[HISS] TiBaH4 in R-3m: volume = 12 Å³ per atom
[HSE06] NiW4Ta5 in P4/mmm: formation energy = -0.1 eV per atom
[LDA (VWN)] Pt5CrP in P4/mmm, parallel spin alignment: magnetic moment = 0.5 μB per atom
[EAM (force field)] Cu3Ag5 in P2/m: bulk modulus = 121 GPa
[PET-OMat-S (machine-learned potential)] Zn2Cr4CN in P-3m1: shear modulus (Hill average) = 86.79 GPa, Young's modulus (Hill average) = 215.4 GPa, elastic constant C11 = 244.2 GPa, elastic constant C12 = 52.26 GPa, elastic constant C13 = 104.8 GPa, elastic constant C33 = 241.3 GPa
[PBEsol] Zr4CrN5 in R-3m: formation energy = -1.7 eV per atom
[MACE-MPA-0+D3(BJ) (machine-learned potential)] C3H6N6O5 in P21/c: lowest optical phonon at the zone centre (negative if imaginary) = 32.61 cm⁻¹
[LDA] Be2Cd3Se5 in Imm2: hole mass (harmonic mean over directions) = 0.618 m_e
[HSE06] Fe2Na2OSe2 in I4/mmm, parallel spin alignment: magnetic moment = 1.1 μB per atom
[HSE06] CoMnF6 in R-3: magnetic moment = 0.0 μB per atom
[r2SCAN] Co2V2O7 in C2/c: hole mass (harmonic mean over directions) = 3.000 m_e, largest spin moment on one atom = 2.527 μB
[HSE06] orthorhombic tridymite (SiO2) in C2221: calculated band gap = 7.4 eV; vs experiment: SiO2 (quartz, P3121): band gap = 9.0 eV (approximate)
[EAM (force field)] Co2TiZr in Fm-3m (remark: without LO-TO splitting): highest zone-center phonon = 254 cm⁻¹
[r2SCAN] Sn2Cu2Ag4SOTe6 in Cm: density = 6.195 g/cm³, mean distance to the nearest neighbour = 2.381 Å, lattice constant a = 12.74 Å, lattice constant b = 8.559 Å, lattice constant c = 7.914 Å, β of the conventional cell = 90.29 °
[HSE06] YGa5AlN7 in R3m, on the lattice of YSc5AlN7: calculated band gap = 1.4 eV
[r2SCAN] Zn4Sc3Si2 in P-62m: density of states within about 0.2 eV of the Fermi level = 0.343 states/eV per atom, shear modulus (Hill average) = 78.19 GPa, Young's modulus (Hill average) = 186.9 GPa, elastic constant C11 = 192.3 GPa, elastic constant C12 = 46.44 GPa, elastic constant C13 = 64.11 GPa